[r2SCAN+rVV10] TbRhO3 (space group P21/m), (121)-oriented surface (remark: 4f levels left out): semi-local DFT ionization potential (IP) = 5.52 eV, depth of the conduction band minimum below the vacuum level in semilocal DFT = 4.52 eV
[r2SCAN+rVV10] Cs2Pt(TeO3)Cl2 (space group P-1), (001)-oriented surface: semi-local DFT ionization potential (IP) = 4.63 eV, depth of the conduction band minimum below the vacuum level in semilocal DFT = 2.72 eV
[r2SCAN+rVV10] BaHfN2 (space group P4/nmm), (001) surface, atoms: as cut: semi-local DFT ionization potential (IP) = 2.52 eV, depth of the conduction band minimum below the vacuum level in semilocal DFT = 0.91 eV
[r2SCAN+rVV10] CsZnAlF6 (space group Imma), (011)-oriented surface (remark: from the mean of two faces 0.9 eV apart; about 0.7 eV more on a face of like energy): semi-local DFT ionization potential (IP) = 7.40 eV, depth of the conduction band minimum below the vacuum level in semilocal DFT = 1.56 eV
[r2SCAN+rVV10] (H3O)Cd(HCl)Cl2F (space group C2/m), (001)-oriented surface: semi-local DFT ionization potential (IP) = 8.49 eV, depth of the conduction band minimum below the vacuum level in semilocal DFT = 5.42 eV
[r2SCAN+rVV10] ZnNiIn4Al4F30 (space group P-1), (2-10)-oriented surface: semi-local DFT ionization potential (IP) = 10.04 eV, depth of the conduction band minimum below the vacuum level in semilocal DFT = 8.89 eV
[r2SCAN+rVV10] BiO(AsO4) (space group C2/c), (11-2)-oriented surface: semi-local DFT ionization potential (IP) = 7.71 eV, depth of the conduction band minimum below the vacuum level in semilocal DFT = 6.28 eV
[r2SCAN+rVV10] RbLi2Bi2SbTe3Se3 (space group C2/m), (001)-oriented surface: semi-local DFT ionization potential (IP) = 2.00 eV, depth of the conduction band minimum below the vacuum level in semilocal DFT = 0.79 eV
[r2SCAN+rVV10] CaAlGeN3 (space group P21), (001)-oriented surface: semi-local DFT ionization potential (IP) = 4.47 eV, depth of the conduction band minimum below the vacuum level in semilocal DFT = 0.64 eV
[r2SCAN+rVV10] BaSrCuScO3Te (space group P4/nmm), (001)-oriented surface: semi-local DFT ionization potential (IP) = 1.78 eV, depth of the conduction band minimum below the vacuum level in semilocal DFT = 0.21 eV
[r2SCAN+rVV10] CaY4Si3O13 (space group P-3), (0001)-oriented surface: semi-local DFT ionization potential (IP) = 5.88 eV, depth of the conduction band minimum below the vacuum level in semilocal DFT = 0.39 eV
[r2SCAN meta-GGA] Ra3Ba4O2(O2)5 (space group I4/mmm), (001)-oriented surface, atoms: as cut (remark: from the mean of two faces 0.6 eV apart): semi-local DFT ionization potential (IP) = 3.29 eV, depth of the conduction band minimum below the vacuum level in semilocal DFT = 1.53 eV